Task: estimate the r2SCAN with hybrid band edges result for an a-Be2La2O5/GaN stack (remark: a learned potential made the glass).
Answer: ΔEv (barrier for holes) 0.887 eV